DFT-HSE06 run on ZrV2N3 (space group #129) finished: E_f = -1.19 eV per atom
optPBE-vdW run on Sc3AlSi2 (space group Immm) finished: E_f = -0.68 eV per atom
DFT-PBEsol run on Y3PS2 (space group #71) finished: E_f = -2.06 eV per atom
DFT-HSE06 run on SrPd5 (space group #191) finished: E_f = -0.45 eV per atom
PET-OMat-S (machine-learned potential) run on InAlNSb (space group #160) (remark: doubtful: it relaxed to a cell whose proportions differ from the given one's by over 8%) finished: E_f = -0.02 eV per atom
DFT-PBEsol run on Lu2ScInGaN5 (space group #44) finished: E_f = -1.12 eV per atom
DFT (LDA) run on LuSeF (space group #129) (remark: doubtful: it includes the strain energy of another functional's geometry) finished: E_f = -2.91 eV per atom
DFT-HSE06 run on PbAl2O4 (space group #182) finished: E_f = -2.47 eV per atom
DFT (LDA) run on Tl2MnSnS4 (space group #121) (remark: doubtful: it includes the strain energy of another functional's geometry) finished: E_f = -0.45 eV per atom
MS-PBEl run on NbSi5C6 (space group #156) finished: E_f = -0.11 eV per atom
DFT-r2SCAN run on LiRuF6 (space group #149) finished: E_f = -2.33 eV per atom
DFT-r2SCAN run on Zr2Ir3In2 (space group #166) finished: E_f = -0.73 eV per atom